{"compound": "amorphous In61Mg20Zn19 oxide", "method": "r²SCAN+rVV10", "remark": "a learned potential made the glass; this method failed its lab check; its conductivities tend to be low", "Allen-Feldman thermal conductivity (100 K) [W/(m K)]": 0.418, "Allen-Feldman thermal conductivity (150 K) [W/(m K)]": 0.555, "Allen-Feldman thermal conductivity (200 K) [W/(m K)]": 0.652, "Allen-Feldman thermal conductivity (250 K) [W/(m K)]": 0.718, "Allen-Feldman thermal conductivity (400 K) [W/(m K)]": 0.818, "Allen-Feldman thermal conductivity (500 K) [W/(m K)]": 0.847}
{"compound": "amorphous silicon (density 2.262 g/cm³)", "method": "r²SCAN+rVV10", "remark": "a learned potential made the glass; this method failed its lab check; its conductivities tend to be low", "Allen-Feldman thermal conductivity (100 K) [W/(m K)]": 0.519, "Allen-Feldman thermal conductivity (150 K) [W/(m K)]": 0.689, "Allen-Feldman thermal conductivity (200 K) [W/(m K)]": 0.783, "Allen-Feldman thermal conductivity (250 K) [W/(m K)]": 0.838, "Allen-Feldman thermal conductivity (400 K) [W/(m K)]": 0.908, "Allen-Feldman thermal conductivity (500 K) [W/(m K)]": 0.927}
{"compound": "amorphous Al81Si19 oxide", "method": "r²SCAN+rVV10", "remark": "a learned potential made the glass; this method failed its lab check; its conductivities tend to be low", "Allen-Feldman thermal conductivity (600 K) [W/(m K)]": 1.65}
{"compound": "amorphous SiMgON (34.3 at.% Si, 6 at.% Mg, 29.8 at.% O and 29.8 at.% N)", "method": "r²SCAN+rVV10", "remark": "a learned potential made the glass; this method failed its lab check; its conductivities tend to be low", "Allen-Feldman thermal conductivity (100 K) [W/(m K)]": 0.472, "Allen-Feldman thermal conductivity (150 K) [W/(m K)]": 0.725, "Allen-Feldman thermal conductivity (200 K) [W/(m K)]": 0.913, "Allen-Feldman thermal conductivity (250 K) [W/(m K)]": 1.05, "Allen-Feldman thermal conductivity (400 K) [W/(m K)]": 1.30, "Allen-Feldman thermal conductivity (500 K) [W/(m K)]": 1.38}
{"compound": "amorphous B–C (38 at.% B and 62 at.% C, density 3.042 g/cm³)", "method": "r²SCAN+rVV10", "remark": "a learned potential made the glass; the glass is under strong stress; this method failed its lab check; its conductivities tend to be low", "Allen-Feldman thermal conductivity (100 K) [W/(m K)]": 0.459, "Allen-Feldman thermal conductivity (150 K) [W/(m K)]": 0.901, "Allen-Feldman thermal conductivity (200 K) [W/(m K)]": 1.35, "Allen-Feldman thermal conductivity (250 K) [W/(m K)]": 1.76, "Allen-Feldman thermal conductivity (400 K) [W/(m K)]": 2.59, "Allen-Feldman thermal conductivity (500 K) [W/(m K)]": 2.91}
{"compound": "amorphous Al66Ca20Si14 oxynitride with 17% N", "method": "r²SCAN+rVV10", "remark": "a learned potential made the glass; this method failed its lab check; its conductivities tend to be low", "Allen-Feldman thermal conductivity (100 K) [W/(m K)]": 0.503, "Allen-Feldman thermal conductivity (150 K) [W/(m K)]": 0.757, "Allen-Feldman thermal conductivity (200 K) [W/(m K)]": 0.940, "Allen-Feldman thermal conductivity (250 K) [W/(m K)]": 1.07, "Allen-Feldman thermal conductivity (400 K) [W/(m K)]": 1.29, "Allen-Feldman thermal conductivity (500 K) [W/(m K)]": 1.36}
{"compound": "amorphous AlSiON (36.1 at.% Al, 7.9 at.% Si, 28 at.% O and 28 at.% N)", "method": "r²SCAN+rVV10", "remark": "a learned potential made the glass; this method failed its lab check; its conductivities tend to be low", "Allen-Feldman thermal conductivity (600 K) [W/(m K)]": 1.86}
{"compound": "amorphous SiBC (atomic ratio Si:B:C = 20:72:8, density 2.234 g/cm³)", "method": "r²SCAN+rVV10", "remark": "a learned potential made the glass; this method failed its lab check; its conductivities tend to be low", "Allen-Feldman thermal conductivity (600 K) [W/(m K)]": 1.23}